DFT results

According to rev-vdW-DF2, *CCN → *C2 + *N on RuAl(100) (Al-terminated) (remark: a much lower path may exist) has a stretched C-N bond length in the TS geometry (bond breaking) of 1.82 Å, a transition-state imaginary-mode wavenumber with immobile slab atoms, sign dropped of 412 cm^-1, a total net Bader charge of the adsorbed species in the TS geometry of -3.51 e and a ZPE difference between transition state and initial state of -0.09 eV.
At the rev-vdW-DF2 level, the reaction CHNH2* → NH2* + CH* on Mo(111) shows a stretched C-N bond length in the TS geometry (bond breaking) of 1.96 Å, a transition-state imaginary-mode wavenumber with immobile slab atoms, sign dropped of 442 cm^-1, a total net Bader charge of the adsorbed species in the TS geometry of -0.96 e and a ZPE difference between transition state and initial state of -0.08 eV.
According to rev-vdW-DF2, CHNH2* → NH2* + CH* on Al/Rh-terminated RhAl(110) has a stretched C-N bond length in the TS geometry (bond breaking) of 2.31 Å, a transition-state imaginary-mode wavenumber with immobile slab atoms, sign dropped of 237 cm^-1, a total net Bader charge of the adsorbed species in the TS geometry of -0.93 e and a ZPE difference between transition state and initial state of -0.14 eV.
At the rev-vdW-DF2 level, the reaction HCN* → CH* + N* on Si-terminated tetragonal MoSi2(112) precovered with 16.9 Si per nm² (1.24 nm² cell) (remark: the layer has a lower arrangement that the search missed; the barrier may be too high, as the path starts above the reactants' lowest state; the surface itself rearranges; counts from the reactant's rearranged layer; the top may be too high, as its layer is in a higher form than the reactant's) shows a stretched C-N bond length in the TS geometry (bond breaking) of 2.17 Å, a transition-state imaginary-mode wavenumber with immobile slab atoms, sign dropped of 312 cm^-1, a total net Bader charge of the adsorbed species in the TS geometry of -3.05 e and a ZPE difference between transition state and initial state of -0.05 eV.
According to rev-vdW-DF2, HCN* → CH* + N* on the Ni/Si-terminated NiSi(010) surface (lattice parameters b < a < c) has a stretched C-N bond length in the TS geometry (bond breaking) of 1.93 Å, a transition-state imaginary-mode wavenumber with immobile slab atoms, sign dropped of 388 cm^-1, a total net Bader charge of the adsorbed species in the TS geometry of -2.36 e and a ZPE difference between transition state and initial state of -0.07 eV.
According to rev-vdW-DF2, the reaction CH3CH(CH3)NC(CH2)NCH(CH3)CH3* → CH3CH(CH3)NCCH2* + CH3CH(CH3)N* on Si-terminated NiSi2(111) has a stretched C-N bond length in the TS geometry (bond breaking) of 2.29 Å, a transition-state imaginary-mode wavenumber with immobile slab atoms, sign dropped of 110 cm^-1, a total net Bader charge of the adsorbed species in the TS geometry of -2.24 e and a ZPE difference between transition state and initial state of -0.06 eV.
According to rev-vdW-DF2, CHNH(a) → CH(a) + NH(a) at the Al-terminated Al3Ti(110) surface has a stretched C-N bond length in the TS geometry (bond breaking) of 1.82 Å, a transition-state imaginary-mode wavenumber with immobile slab atoms, sign dropped of 468 cm^-1, a total net Bader charge of the adsorbed species in the TS geometry of -2.48 e and a ZPE difference between transition state and initial state of -0.09 eV.
According to rev-vdW-DF2, the reaction CN* → C* + N* on Al/Ni-terminated NiAl(110) precovered with 10.7 O per nm² (0.94 nm² surface supercell) (remark: the surface itself rearranges) has a stretched C-N bond length in the TS geometry (bond breaking) of 1.96 Å, a transition-state imaginary-mode wavenumber with immobile slab atoms, sign dropped of 398 cm^-1, a total net Bader charge of the adsorbed species in the TS geometry of -3.14 e and a ZPE difference between transition state and initial state of -0.05 eV.
At the rev-vdW-DF2 level, CH3CH(CH3)NCCHNC(C)CH3* → CH3CH(CH3)NCCHN* + CH3CC* on Al/Co-terminated CoAl(110) (remark: the program warned about an electronic state) shows a stretched C-N bond length in the TS geometry (bond breaking) of 1.79 Å, a transition-state imaginary-mode wavenumber with immobile slab atoms, sign dropped of 410 cm^-1, a total net Bader charge of the adsorbed species in the TS geometry of -2.78 e and a ZPE difference between transition state and initial state of -0.07 eV.
According to rev-vdW-DF2, the reaction CCN(a) → C2(a) + N(a) on δ-Ni2Si(100), Ni termination, b < a < c axis convention has a stretched C-N bond length in the TS geometry (bond breaking) of 1.81 Å, a transition-state imaginary-mode wavenumber with immobile slab atoms, sign dropped of 432 cm^-1, a total net Bader charge of the adsorbed species in the TS geometry of -2.35 e and a ZPE difference between transition state and initial state of -0.06 eV.
According to rev-vdW-DF2, the reaction CHNH2* → NH2* + CH* on Co/Si-terminated CoSi2(110) has a stretched C-N bond length in the TS geometry (bond breaking) of 2.21 Å, a transition-state imaginary-mode wavenumber with immobile slab atoms, sign dropped of 281 cm^-1, a total net Bader charge of the adsorbed species in the TS geometry of -1.40 e and a ZPE difference between transition state and initial state of -0.12 eV.
According to rev-vdW-DF2, the reaction CH3C(C)N* → CH3CC* + N* on Co(0001) has a stretched C-N bond length in the TS geometry (bond breaking) of 1.97 Å, a transition-state imaginary-mode wavenumber with immobile slab atoms, sign dropped of 420 cm^-1, a total net Bader charge of the adsorbed species in the TS geometry of -1.20 e and a ZPE difference between transition state and initial state of -0.07 eV.
According to rev-vdW-DF2, the reaction HCN* → CH* + N* on Al-terminated θ-CuAl2(001) has a stretched C-N bond length in the TS geometry (bond breaking) of 2.21 Å, a transition-state imaginary-mode wavenumber with immobile slab atoms, sign dropped of 305 cm^-1, a total net Bader charge of the adsorbed species in the TS geometry of -3.25 e and a ZPE difference between transition state and initial state of -0.06 eV.
According to rev-vdW-DF2, CCN(ads) → C2(ads) + N(ads) on the Ir(211) surface has a stretched C-N bond length in the TS geometry (bond breaking) of 2.11 Å, a transition-state imaginary-mode wavenumber with immobile slab atoms, sign dropped of 367 cm^-1, a total net Bader charge of the adsorbed species in the TS geometry of -1.15 e and a ZPE difference between transition state and initial state of -0.07 eV.
According to rev-vdW-DF2, the reaction CH3NH2* → CH3* + NH2* on Rh(111) has a stretched C-N bond length in the TS geometry (bond breaking) of 1.90 Å, a transition-state imaginary-mode wavenumber with immobile slab atoms, sign dropped of 623 cm^-1, a total net Bader charge of the adsorbed species in the TS geometry of 0.03 e and a ZPE difference between transition state and initial state of -0.14 eV.
At the rev-vdW-DF2 level, CH3N* → CH3* + N* on Ru/Si-terminated RuSi(110) with the CsCl structure shows a stretched C-N bond length in the TS geometry (bond breaking) of 2.00 Å, a transition-state imaginary-mode wavenumber with immobile slab atoms, sign dropped of 566 cm^-1, a total net Bader charge of the adsorbed species in the TS geometry of -1.20 e and a ZPE difference between transition state and initial state of -0.11 eV.
At the rev-vdW-DF2 level, breakdown of CHNH already adsorbed on platinum (111) into CH* and NH* shows a stretched C-N bond length in the TS geometry (bond breaking) of 1.76 Å, a transition-state imaginary-mode wavenumber with immobile slab atoms, sign dropped of 389 cm^-1, a total net Bader charge of the adsorbed species in the TS geometry of -0.42 e and a ZPE difference between transition state and initial state of -0.08 eV.